Calculated properties

At the one-shot HSE06 on r2SCAN+rVV10 orbitals and geometries level, a polar o-phase (Pca21) ZrO2 (100) film with 6 layers of metal ions and vacuum on both sides (polar axis c, 1×2 cell, bare, doped with 1 Sn for Zr per 51 Å² cell, dopants in the outermost cation layer) (remark: the same calculation in r2SCAN+rVV10 missed its lab check; the doped film is only metastable; the doped film is only metastable with the dopants in the middle) shows a segregation energy from the film's middle (negative if favorable) of -0.304 eV per Sn.